compound; space group; theory; result
Cu3 I2 O4 Sr2; I4/mmm; r²SCAN+U; "nearest-neighbour Cu–O distance 1.96 angstrom; nearest-neighbour Sr–O distance 2.60 angstrom; nearest-neighbour Sr–I distance 3.35 angstrom"
B2 Ca1 Rh3; P6/mmm; r²SCAN; "average Bader volume of Ca 12.4 Å³; average Bader volume of Rh 16.8 Å³; average Bader volume of B 7.7 Å³"